DFT results

According to PET-MAD-S 1.6 (machine-learned potential), Cs4Li4Te3Se (space group I4mm) has a lowest zone-centre optic mode frequency (negative when imaginary) of 45.54 cm^-1. According to PET-OMat-S (machine-learned potential), α-TiCr2 has a lowest zone-centre optic mode frequency (negative when imaginary) of 230.6 cm^-1. At the DFT (r2SCAN) level, ZrRh2Au (space group P4/mmm) (on the lattice of ZrRh2Cu) shows a lowest zone-centre optic mode frequency (negative when imaginary) of 144.6 cm^-1. According to SevenNet-l3i5 (machine-learned potential), Sc4PdHg (space group P4/mmm) has a lowest zone-centre optic mode frequency (negative when imaginary) of 47.90 cm^-1. At the DFT (PBEsol) level, V10InGa (space group C2/m) ((100) biaxial strain, ε = -1%) shows a lowest zone-centre optic mode frequency (negative when imaginary) of 83.53 cm^-1. At the PET-MAD-S 1.6 (machine-learned potential) level, InAl3As2SbP (space group Pm) (in the InGa3As2SbP lattice) shows a lowest zone-centre optic mode frequency (negative when imaginary) of 44.82 cm^-1. According to DFT (PBEsol), CuAl2-type Ta2Ni (space group I4/mcm) has a lowest zone-centre optic mode frequency (negative when imaginary) of 76.52 cm^-1. According to SevenNet-0 (machine-learned potential), Cs3FCl2 (space group P-3m1) has a lowest zone-centre optic mode frequency (negative when imaginary) of 32.61 cm^-1. According to r2SCAN+D3(BJ), Hf2Sn3S10 (space group P-3m1) (+3.6% shear strain between [11-20] and [0001]) has a lowest zone-centre optic mode frequency (negative when imaginary) of 10.75 cm^-1. At the DFT (r2SCAN) level, Ba2H3Br (space group P-3m1) shows a lowest zone-centre optic mode frequency (negative when imaginary) of 69.77 cm^-1, an average high-frequency dielectric constant of 3.933, a zero-frequency electronic refractive index (directional average) of 1.983 and a birefringence n_∥ − n_⊥ relative to the optic axis of -0.093. At the rVV10 level, In4Se3S (space group R3m) (+0.5% uniaxial strain along [11-20]) shows a lowest zone-centre optic mode frequency (negative when imaginary) of 19.52 cm^-1. According to WC, AgScSnO4 (space group I-4) has a lowest zone-centre optic mode frequency (negative when imaginary) of 58.81 cm^-1. According to PET-OMAD-S+D3(BJ) (machine-learned potential), Zn2GeSiSb4 (space group I-4) has a lowest zone-centre optic mode frequency (negative when imaginary) of 50.74 cm^-1, an average lattice thermal conductivity at 300 K of 13.94 W m⁻¹ K⁻¹, a lattice thermal conductivity perpendicular to the c axis at 300 K of 14.37 W m⁻¹ K⁻¹, a c-axis lattice thermal conductivity at 300 K of 13.08 W m⁻¹ K⁻¹ and a Tr(κ_L)/3 at 300 K with zero isotopic mass variance of 14.30 W m⁻¹ K⁻¹. According to DFT (r2SCAN), Cu2ZnSiS3Se (space group Cm) has a lowest zone-centre optic mode frequency (negative when imaginary) of 78.10 cm^-1, an average high-frequency dielectric constant of 7.104 and a zero-frequency electronic refractive index (directional average) of 2.665. At the hybrid DFT (HSE06) level, Sn2PbSi (space group P-6m2) shows a lowest zone-centre optic mode frequency (negative when imaginary) of 22.32 cm^-1. At the optB88-vdW level, CsLiH2 (space group R3m) shows a lowest zone-centre optic mode frequency (negative when imaginary) of -170.1 cm^-1. At the DFT (r2SCAN) level, ZrRhPdAu (space group Pmmm) (uniaxially strained by +1.6% along [010], zero transverse strain) shows a lowest zone-centre optic mode frequency (negative when imaginary) of 108.9 cm^-1. At the DFT (PBEsol) level, Al2InP3 (space group P6322) (-3.6% biaxial strain in the (10-10) plane) (remark: doubtful) shows a lowest zone-centre optic mode frequency (negative when imaginary) of 27.75 cm^-1. According to PET-OMat-S (machine-learned potential), Y2Sc2InN5 (space group R3m) has a lowest zone-centre optic mode frequency (negative when imaginary) of 81.73 cm^-1, an average lattice thermal conductivity at 300 K of 6.867 W m⁻¹ K⁻¹, a lattice thermal conductivity perpendicular to the c axis at 300 K of 7.577 W m⁻¹ K⁻¹, a c-axis lattice thermal conductivity at 300 K of 5.449 W m⁻¹ K⁻¹ and a Tr(κ_L)/3 at 300 K with zero isotopic mass variance of 6.870 W m⁻¹ K⁻¹. At the SevenNet-0 (machine-learned potential) level, V6Pd2CuAu (space group Amm2) (uniaxially strained by -3% along [001], zero transverse strain) shows a lowest zone-centre optic mode frequency (negative when imaginary) of 48.13 cm^-1. At the DFT (PBEsol) level, YbIn2Sb2 (space group P-3m1) shows a lowest zone-centre optic mode frequency (negative when imaginary) of 39.57 cm^-1. At the PET-OMAD-S (machine-learned potential) level, Ir2TiAl4 (space group R-3m) (on the lattice of Ir2CuAl4) shows a lowest zone-centre optic mode frequency (negative when imaginary) of 91.13 cm^-1. At the DFT (r2SCAN) level, NaPt2S3 (space group R-3m) shows a lowest zone-centre optic mode frequency (negative when imaginary) of 63.49 cm^-1. According to PET-OMat-S (machine-learned potential), Mo2SnN (space group R3m) has a lowest zone-centre optic mode frequency (negative when imaginary) of 76.92 cm^-1.